| Formula | Space group | Theory | Result |
|---|---|---|---|
| Ni3Co2MnO8 | R-3m | r²SCAN+U | magnetic moment 0.07 Bohr magnetons per atom |
| B8O11Cl2 | Cmc21 | DFT-r2SCAN | E_f -2.32 eV per atom |
| B1 neodymium antimonide | - | r²SCAN+rVV10 | mass per unit volume 6.81 g cm⁻³; energy relative to the most stable decomposition products -264 meV per atom; DOS at the Fermi level 0.12 per eV per atom |
| NaLaPtSn | F-43m | DFT-PBE | volume 22.6 Å³/atom |